DFT results

polar orthorhombic (Pca21) Hf0.5Zr0.5O2 with Sc on 6.25% of the cation sites and compensating vacancies on 1.56% of the O sites, (111) film at +3% biaxial strain, one quasi-random Hf15Zr15Sc2O63 cell, uniform polarization reversal with the polar and spacer layers swapping roles by r²SCAN+rVV10 (remark: not checked against measurements) -> ΔE(reversed − initial), same dopant site occupancy -0.2 meV per formula unit, spontaneous polarisation along c, taken as half the switched charge 39.3 μC/cm², out-of-plane spontaneous polarisation 22.1 μC/cm²